Computed values

crystal; case; theory; remark; optical effective mass along c (undoped host with as many electrons in rigid bands) [m_e]; optical effective mass perpendicular to c (undoped host with as many electrons in rigid bands) [m_e]
InN (P63mc) with O on 2.78% of the N sites (8.9×10²⁰ cm⁻³); periodic array of neutral dopants, at the undoped r2SCAN lattice, no spin-orbit coupling; r2SCAN; the same calculation in HSE06 missed its lab check; 0.402; 0.440
zirconium-doped α-Ga₂O₃ (R-3c), 3.12% Ga-site substitution, 1.3×10²¹ cm⁻³; periodic array of neutral dopants, at the undoped r2SCAN lattice, no spin-orbit coupling; HSE06 on r²SCAN geometries; this method missed its lab check; 0.439; 0.414
Si3Ge (P-4m2) with Sb on 1.04% of the Si sites (3.8×10²⁰ cm⁻³); ordered alloy, periodic array of neutral dopants, site beside 2 Si and 2 Ge, at the undoped r2SCAN lattice, site symmetry mm2, no spin-orbit coupling; TASK on r²SCAN geometries; "the same calculation in HSE06 missed its lab check; another form is close in energy, and other methods may prefer it"; 0.345; 0.496